Simulation summary

According to DD-r2SCAN, an arsenic substitutional on oxygen (As_{O}) in β-Ga2O3 (C2/m) (3-fold Ga-coordinated O site, mean distance 1.91 Å, total magnetic moment 0 μB for q = +1 and 1 μB for q = 0, metastable configuration for q = +1) (remark: a lower electronic state was found; one charge is never the lowest (negative U); such values missed their lab check) has a vertical photoionization energy (electron release from charge 0) of 3.90 eV. At the DD-r2SCAN level, Si on Hf's site in monoclinic HfO2 (P21/c) (net spin 1 μB at charge -1 and 0 μB at charge -2) (remark: such values missed their lab check) shows a vertical photoionization energy (electron release from charge -2) of 2.21 eV. At the HISS level, a fluorine substitutional on carbon (F_{C}) in 4H-CSi (P63mc) (C site with quasi-cubic stacking, spin magnetic moments of 1 μB in the 0 charge state and 0 μB in the -1 charge state, with the -1 state in a metastable atomic configuration) (remark: such values missed their lab check) shows a vertical photoionization energy (electron release from charge -1) of 0.76 eV and a vertical emission energy if radiative (hole capture at charge -1) of 2.92 eV.